First-principles data

Calculations on a surface Zn atom (bonded to O and 2 F, and to Cl of the adsorbate; 1.3 Å below the adsorbate-free surface's top heavy atom) beside reacted SiCl4 (split into Cl3Si (on O) and Cl (on Zn)) on fluorinated ZnO(101̄0) surface of wurtzite, 11.9 F per nm² (θ = 0.75 nm⁻²) with PBEsol ΔSCF on r²SCAN+rVV10 geometries (remark: its lab check passed, but had no case like this; the surface is metastable, as it has a lower form; its calibration, in a metal, may not carry over; other products may be lower) yield a Zn 2p3/2 binding energy (referenced to the vacuum level of the adsorbate-free surface, calibrated to one measured line) of 1028.37 eV.
Calculations on a Zn atom (bonded to 2 C, and to Hf of the surface) of intact adsorbed ZnEt2 on amorphous HfO₂ bearing 6.7 fluorine atoms per square nanometer (θ = 0.84 nm⁻²) with r²SCAN ΔSCF on r²SCAN+rVV10 geometries (remark: its lab check passed, but had no case like this; one small patch, and a learned potential made the glass; the surface is metastable, as it has a lower form; its calibration, in a metal, may not carry over; a bond of the surface opens) yield a Zn 2p3/2 binding energy (referenced to the vacuum level of the adsorbate-free surface, calibrated to one measured line) of 1027.70 eV.
Calculations on a Zn atom (bonded to 2 C, and to Ru of the surface) of intact adsorbed ZnMe2 on (2×2)-O_hcp/Ru(0001) at θ_O = 0.25 (θ = 0.99 nm⁻²) with PBEsol ΔSCF on r²SCAN+rVV10 geometries (remark: its lab check passed, but had no case like this; its calibration, in a metal, may not carry over; at best metastable, as a reacted form is lower) yield a BE(Zn 2p3/2) relative to the Fermi edge with single-line experimental calibration of 1021.23 eV.
Calculations on a Zn atom (in C2H5Zn; bonded to C, and to O of the surface) of the adsorbed product of the step O-H* + ZnEt2 → O-ZnEt* + C2H6 on Si0.5Ge0.5(100), with OH on each dimer's Si and H on its Ge, on alternate sides of the row (coverage 0.82 per nm²) with r²SCAN ΔSCF on r²SCAN+rVV10 geometries (remark: its lab check passed, but had no case like this; one random arrangement of the alloy; its calibration, in a metal, may not carry over; the product may have lower forms) yield a Zn 2p3/2 binding energy (referenced to the vacuum level of the adsorbate-free surface, calibrated to one measured line) of 1027.54 eV.